With HSE06 hybrid DFT, we obtain for the zirconium gallium germanide Zr6GaGe [No. 187] (remark: doubtful: it includes the strain energy of another functional's geometry) a heat of formation of -0.36 eV/atom.
With GGA-PBEsol, we obtain for TaGaSeCl4 [C2] a heat of formation of -1.02 eV/atom.
Calculations on the zirconium tungsten nitride ZrW5N6 [No. 164] with GGA-PBEsol yield a heat of formation of -0.27 eV/atom.
With PET-OMat-S (machine-learned potential), we obtain for the W-Rh-Ni compound WRh2Ni [No. 139] a heat of formation of -0.21 eV/atom.
Calculations on the Li-Lu-Ni-Sn compound LiLuNiSn [No. 216] with OFR2 yield a heat of formation of -0.59 eV/atom.
Calculations on chalcopyrite CdGeP2 [No. 122] with TM yield a heat of formation of -0.04 eV/atom. In the lab, it shows a formation enthalpy of -97.2 kJ/mol.
Calculations on the iridium palladium arsenide IrPd5As [No. 123] with SevenNet-0 (machine-learned potential) yield a heat of formation of -0.08 eV/atom.
With WC, we obtain for TiSi3C4 [No. 156] (remark: doubtful: it includes the strain energy of another functional's geometry) a heat of formation of -0.19 eV/atom.
Calculations on CsK2Co3Se6 [C2/m] with HSE06 hybrid DFT yield a heat of formation of -0.67 eV/atom.
With MACE-MPA-0 (machine-learned potential), we obtain for the sodium lithium yttrium arsenide NaLi2YAs2 [No. 164] a heat of formation of -0.91 eV/atom.
Calculations on SrV2O6 [C2/m] with GGA-PBEsol yield a heat of formation of -2.65 eV/atom.
With DFT-LDA, we obtain for SnZnCu2S2Se2 [No. 5] a heat of formation of -0.46 eV/atom.
Calculations on the Mg-Cu-Al compound Mg2Cu2Al [No. 71] with HSE06 hybrid DFT (remark: doubtful: it includes the strain energy of another functional's geometry) yield a heat of formation of -0.15 eV/atom.
Calculations on the yttrium silver sulfide YAgS2 [No. 5] with PET-OMat-S+D3(BJ) (machine-learned potential) yield a heat of formation of -1.45 eV/atom.
Calculations on ZnSn2PbSe2S2 [No. 8] with r2SCAN meta-GGA yield a heat of formation of -0.57 eV/atom.
Calculations on Cd7S4Se3 [R3m] with DFT-LDA yield a heat of formation of -0.60 eV/atom.
Calculations on ordered K0.5Na1.5HOCl [No. 6] with r²SCAN+D3(BJ) (remark: doubtful: it includes the strain energy of another functional's geometry) yield a heat of formation of -1.74 eV/atom.
With mBEEF, we obtain for the scandium hafnium aluminum carbide Sc3HfAl2C2 [No. 156] a heat of formation of -0.59 eV/atom.
Calculations on the Ir-Pd compound IrPd3 [No. 139] with LDA+SOC (remark: doubtful: it includes the strain energy of another functional's geometry) yield a heat of formation of 0.11 eV/atom.
Calculations on the potassium bismuth titanium oxide KBiTi2O6 [No. 25] with GGA-PBEsol yield a heat of formation of -2.53 eV/atom.
Calculations on the tantalum ruthenium phosphide TaRuP [No. 216] with PET-OMat-S (machine-learned potential) yield a heat of formation of -0.47 eV/atom.
With GGA-PBEsol, we obtain for PbB2SeS3 [No. 5] a heat of formation of -0.43 eV/atom.
With WC, we obtain for TaGeP [No. 129] a heat of formation of -0.52 eV/atom.
With HSE06 hybrid DFT, we obtain for the Cu-Pd-In compound CuPd2In3 [No. 123] a heat of formation of -0.48 eV/atom.